thermal ALD of MoSi2 on Si-terminated hexagonal MoSi2(10-11) from MoCl4, then SiH4, doses: 10 Pa for 2 s then 100 Pa for 10 s, with 5 s purges by a mean-field microkinetic model on RPBE//rev-vdW-DF2 (worse than guessing on published processes) (remark: this model missed its lab check; some by-products' volatility is assumed; saturation is unsure, as dense layers rebuild the surface; no growth of MoSi2; that may be false, as this functional puts deposition too far uphill) → net Mo growth per cycle (100 °C) 0.00 atoms/nm², net Si growth per cycle (100 °C) 0.00 atoms/nm²
thermally activated (plasma-free) ALD of Mo₅Si₃ on Mo₅Si₃(110) with Si termination, half-cycles in the order Mo(CO)₆, SiH₂Cl₂, doses: 10 Pa for 2 s then 100 Pa for 10 s, with 5 s purges by a mean-field microkinetic model on optB88-vdW//rev-vdW-DF2 (worse than guessing on published processes) (remark: this model missed its lab check; growth from the precursor alone may be false; the model has no sink for the precursor's carbon, so any that stays limits growth; some by-products' volatility is assumed; unlimited, CVD-like growth from an endless supply of gas, off the film's composition) → net Mo growth per cycle (400 °C) 0.99 atoms/nm², net Si growth per cycle (400 °C) 2.0 atoms/nm²